Computed values

1. tetragonal ordered Ge₀.₆Si₀.₄ (No. 119), neutral silicon-site vacancy (VSi) (site 2 of 2), in the silicon-rich limit, using a cell of 30 atoms: PET-OMat-S (machine-learned potential) formation energy 2.60 eV
2. monoclinic Ag₃Al₅ (No. 10), neutral silver antisite on the aluminum site (AgAl) (next to 3 Ag and 9 Al), in the silver-rich limit, using a cell of 32 atoms: HSE06 (remark: doubtful: it includes the strain energy of another functional's geometry) formation energy 0.12 eV
3. tetragonal Y₂Au₃AgGa₄ (No. 115), neutral gold antisite on the gallium site (AuGa) (site 3 of 3), 30-site supercell, all Δμ = 0 relative to the elemental phases: PET-MAD-S 1.6 (machine-learned potential) formation energy 0.87 eV
4. CdZn₂Se₃, neutral cadmium-site vacancy (VCd) in a sheet, 36-site supercell, all Δμ = 0 relative to the elemental phases: PET-OMat-S (machine-learned potential) formation energy 2.00 eV
5. rhombohedral RbYIn₂I₆ (No. 146), neutral yttrium self-interstitial (Yᵢ), 30-site supercell, all Δμ = 0 relative to the elemental phases: PBEsol formation energy 0.07 eV
6. cubic Ba₂YAuO₆ (No. 225), neutral yttrium-site vacancy (VY), 40-site supercell, all Δμ = 0 relative to the elemental phases: r2SCAN formation energy 13.25 eV
7. monoclinic AgBiW₂O₈ (silver bismuth tungstate) (No. 12), neutral bismuth self-interstitial (Biᵢ), 24-site supercell, all Δμ = 0 relative to the elemental phases: r2SCAN+D3(BJ) (remark: doubtful: it includes the strain energy of another functional's geometry) formation energy 3.41 eV
8. tetragonal CaCuBN (No. 129), neutral copper-site vacancy (VCu), 32-site supercell, all Δμ = 0 relative to the elemental phases: rev-vdW-DF2 (remark: doubtful: it includes the strain energy of another functional's geometry) formation energy 0.91 eV
9. Ti6Ga2C (P-62m), neutral H interstitial, 27-atom cell, from the pure elements: HSE06 (remark: doubtful: it includes the strain energy of another functional's geometry) formation energy -0.73 eV
10. rhombohedral Sr₂IrZn (No. 160), neutral iridium antisite on the zinc site (IrZn), 28-site supercell, all Δμ = 0 relative to the elemental phases: r2SCAN formation energy 0.13 eV
11. cubic NaAg₃HfS₄ (No. 215), neutral sodium-site vacancy (VNa), 36-site supercell, all Δμ = 0 relative to the elemental phases: r2SCAN formation energy 3.11 eV
12. trigonal WMoPtAl₉ (No. 149), neutral aluminum-site vacancy (VAl) (site 3 of 4), 36-site supercell, all Δμ = 0 relative to the elemental phases: WC (remark: doubtful: it includes the strain energy of another functional's geometry) formation energy 1.84 eV
13. orthorhombic MgSn₂O₅ (No. 36), neutral oxygen-site vacancy (VO) (site 3 of 5), 32-site supercell, all Δμ = 0 relative to the elemental phases: r2SCAN formation energy 4.43 eV
14. AuAg3 (I4/mmm), neutral Ag vacancy (site 2 of 2), 32-atom cell, Au-rich: mBEEF (remark: doubtful: it includes the strain energy of another functional's geometry) formation energy 0.62 eV
15. monoclinic GaAl₂P₂As (No. 8), neutral gallium self-interstitial (Gaᵢ), 36-site supercell, all Δμ = 0 relative to the elemental phases: BLYP (remark: doubtful: it includes the strain energy of another functional's geometry) formation energy 4.44 eV
16. trigonal TaNb₃VN₅ (No. 156), neutral nitrogen-site vacancy (v_N) (site 4 of 5), 40-site supercell, all Δμ = 0 relative to the elemental phases: r2SCAN formation energy 4.82 eV
17. tetragonal In₄PAsSb₂ (No. 121), neutral arsenic self-interstitial (Asᵢ), 32-site supercell, all Δμ = 0 relative to the elemental phases: BEEF-vdW (remark: doubtful: it includes the strain energy of another functional's geometry) formation energy 2.30 eV
18. monoclinic ordered HfSe₁.₂₅Te₀.₇₅ (No. 6), neutral hafnium-site vacancy (VHf) (next to 3 Se and 3 Te), 24-site supercell, all Δμ = 0 relative to the elemental phases: rVV10 formation energy 4.87 eV
19. tetragonal Pt₂CuAl (No. 139), neutral platinum antisite on the copper site (PtCu), 32-site supercell, all Δμ = 0 relative to the elemental phases: r2SCAN formation energy 0.73 eV
20. hexagonal Hf₅Pt₃ (No. 193), neutral hafnium antisite on the platinum site (HfPt), in the platinum-rich limit, using a cell of 32 atoms: HSE06 (remark: doubtful: it includes the strain energy of another functional's geometry) formation energy 5.74 eV
21. La8Ir3Te4Se (R-3m), neutral Ir-on-Te antisite (site 2 of 2), 32-atom cell, from the pure elements: PET-OMAD-S (machine-learned potential) formation energy 2.71 eV
22. trigonal YAlSi (No. 157), neutral boron interstitial defect (Bᵢ), 27-site supercell, all Δμ = 0 relative to the elemental phases: PBEsol formation energy 0.70 eV
23. trigonal TiPtSTe₃ (No. 156), neutral tellurium-site vacancy (VTe) (site 2 of 3), 24-site supercell, all Δμ = 0 relative to the elemental phases: rVV10 formation energy 1.29 eV
24. orthorhombic Sr₂Zn₄Ga₃Ge (No. 21), neutral gallium antisite on the zinc site (GaZn) (site 3 of 3), 30-site supercell, all Δμ = 0 relative to the elemental phases: PET-MAD-S 1.6 (machine-learned potential) formation energy -0.12 eV
25. tetragonal TiTa₂NbC₄ (No. 123), neutral niobium antisite on the titanium site (NbTi), 32-site supercell, all Δμ = 0 relative to the elemental phases: r2SCAN-L (remark: doubtful: it includes the strain energy of another functional's geometry) formation energy 0.95 eV
26. Y8SiTe3Se3 (R-3m), neutral Te-on-Se antisite, 30-atom cell, from the pure elements: PBEsol formation energy 1.24 eV
27. tetragonal FePt₄Ni₄ (No. 139), neutral platinum-site vacancy (VPt), 27-site supercell, all Δμ = 0 relative to the elemental phases: PBEsol formation energy 2.04 eV
28. trigonal Sn₅Ge₂Si₅ (No. 156), neutral silicon antisite on the germanium site (SiGe) (site 2 of 2), 36-site supercell, all Δμ = 0 relative to the elemental phases: r2SCAN+SOC (remark: doubtful: it includes the strain energy of another functional's geometry) formation energy 0.13 eV
29. tetragonal Ba₂Fe₂OS₂F₂ (No. 139), neutral oxygen-site vacancy (VO), 36-site supercell, all Δμ = 0 relative to the elemental phases: r2SCAN formation energy 4.00 eV
30. rhombohedral Ca₂ZrPbO₆ (No. 146), neutral lead antisite on the calcium site (PbCa) (site 1 of 2), 40-site supercell, all Δμ = 0 relative to the elemental phases: PET-OMAD-S (machine-learned potential) formation energy 4.45 eV
31. triclinic K₃TcC₄N₄O₂ (No. 2), neutral potassium-site vacancy (VK) (6-fold site), 28-site supercell, all Δμ = 0 relative to the elemental phases: MACE-MPA-0 (machine-learned potential) formation energy 3.70 eV
32. rhombohedral Y₃Sc₄N₇ (No. 166), neutral yttrium antisite on the scandium site (YSc) (site 1 of 2), 42-site supercell, all Δμ = 0 relative to the elemental phases: MACE-MPA-0+D3(BJ) (machine-learned potential) formation energy 0.56 eV